{"compound": "diamond cubic Si", "space_group": "No. 227", "system": "Ga_{Si}–Co_{i} complex, in its lowest form at each charge", "method": "HSE06", "relaxation volume in charge state 0 [Å^3]": 6.8, "rate of change of formation energy with (001) in-plane biaxial tensile strain at charge 0 [meV/%]": -53, "lowest slope of formation energy vs. tensile strain among defect orientations, uniaxial stress along [110], charge 0 [meV/%]": -29, "strain derivative of the defect formation energy for uniaxial stress along [110] (tensile strain positive), charge state 0, maximum over defect orientations [meV/%]": -20}
{"compound": "monoclinic Ga2O3", "system": "Te_{O} center, in its lowest form at each charge", "method": "r²SCAN", "remark": "not checked against measurements", "relaxation volume in charge state 0 [Å^3]": 23.9, "rate of change of formation energy with (001) in-plane biaxial tensile strain at charge 0 [meV/%]": -271, "dE_f/dε (uniaxial stress ∥ [100], tensile ε > 0, q = 0) [meV/%]": -55}
{"compound": "Ge", "space_group": "Fd-3m", "system": "Pb on Ge's site at the coherent twin boundary on (111), charge 0", "method": "r2SCAN (VASP)", "defect relaxation volume away from the fault, in the bulk-like region [Å^3]": 14.8}
{"compound": "Al3 V1", "space_group": "No. 139", "system": "Al_{V} center, D022 structure", "method": "r²SCAN", "ΔV_rel, 256-site supercell [Å^3]": 7.0, "separation between the defect atom and its nearest Al neighbour [Å]": 2.72}
{"compound": "fcc Ir", "space_group": "Fm-3m", "system": "Sb on Ir's site", "method": "RPBE", "remark": "the same calculation in PBEsol missed its lab check", "relaxation volume [Å^3]": 5.5, "strain derivative of the formation energy under tensile biaxial strain in the (111) plane [meV/%]": -170, "formation energy change per unit tensile strain under [100] uniaxial stress [meV/%]": -51}
{"compound": "wurtzite BeO", "space_group": "P63mc", "system": "vacancy of Be, in its lowest form at each charge", "method": "HSEsol", "remark": "not checked against measurements", "relaxation volume in charge state 0 [Å^3]": 2.3, "rate of change of formation energy with (001) in-plane biaxial tensile strain at charge 0 [meV/%]": -76, "lowest slope of formation energy vs. tensile strain among defect orientations, uniaxial stress along [100], charge 0 [meV/%]": -57, "strain derivative of the defect formation energy for uniaxial stress along [100] (tensile strain positive), charge state 0, maximum over defect orientations [meV/%]": -14}
{"compound": "β-Si3N4", "system": "Va_{Si}–O_{i} complex, in its lowest form at each charge", "method": "DD-r2SCAN", "remark": "not checked against measurements", "V_rel (q = -3, EF = VBM) [Å^3]": 7.9, "relaxation volume in charge state -3 with the Fermi level at the conduction band minimum [Å^3]": 1.2}
{"compound": "bixbyite In2O3", "space_group": "No. 206", "system": "F_{O}–Mg_{In} complex, in its lowest form at each charge", "method": "r²SCAN", "remark": "not checked against measurements", "relaxation volume in charge state 0 [Å^3]": -3.7, "biaxial strain coefficient of the defect formation energy ((001) plane, tensile positive), lowest value over all orientations, charge state 0 [meV/%]": 34, "max. slope of formation energy vs. (001) biaxial tensile strain across orientational variants of the defect, charge 0 [meV/%]": 43, "lowest slope of formation energy vs. tensile strain among defect orientations, uniaxial stress along [110], charge 0 [meV/%]": 7, "strain derivative of the defect formation energy for uniaxial stress along [110] (tensile strain positive), charge state 0, maximum over defect orientations [meV/%]": 22}
{"compound": "A-type La2O3", "system": "Va_{La}–Va_{O} complex, in its lowest form at each charge", "method": "r²SCAN", "remark": "not checked against measurements", "V_rel (q = -1, EF = VBM) [Å^3]": 6.9, "relaxation volume in charge state -1 with the Fermi level at the conduction band minimum [Å^3]": 6.6, "strain derivative of the defect formation energy, dE_f/dε, for biaxial tension in the (001) plane, q = -1, EF at the VBM [meV/%]": -64, "strain derivative of the defect formation energy for uniaxial stress along [100] (tensile strain positive), charge state -1, EF at the VBM, minimum over defect orientations [meV/%]": -14, "max ∂E_form/∂ε for [100] uniaxial stress, tension positive, maximum taken over orientations, charge state q = -1, εF = VBM [meV/%]": -8}
{"compound": "fcc Rh", "system": "Mn_{Rh} center", "method": "RPBE", "remark": "the same calculation in PBEsol missed its lab check", "relaxation volume [Å^3]": -0.7, "strain derivative of the formation energy under tensile biaxial strain in the (111) plane [meV/%]": 15, "formation energy change per unit tensile strain under [100] uniaxial stress [meV/%]": 4}
{"compound": "Si2N2O", "space_group": "Cmc21", "system": "interstitial Zn, in the lowest form on its migration path", "method": "PBEsol", "remark": "not checked against measurements", "relaxation volume in charge state 0 [Å^3]": 12.0}
{"compound": "C", "space_group": "No. 227", "system": "W_{C} center, in its lowest form at each charge", "method": "r²SCAN", "V_rel (q = +1, EF = VBM) [Å^3]": 15.3, "relaxation volume in charge state +1 with the Fermi level at the conduction band minimum [Å^3]": 16.1, "lower bound over defect orientations of the formation energy change per unit tensile biaxial strain in the (001) plane, charge +1, Fermi level at VBM [meV/%]": -815, "biaxial strain coefficient of the defect formation energy ((001) plane, tensile positive), highest value over all orientations, charge state +1, Fermi energy at the valence-band edge [meV/%]": -678, "strain derivative of the defect formation energy for uniaxial stress along [110] (tensile strain positive), charge state +1, EF at the VBM, minimum over defect orientations [meV/%]": -402, "max ∂E_form/∂ε for [110] uniaxial stress, tension positive, maximum taken over orientations, charge state q = +1, εF = VBM [meV/%]": -335}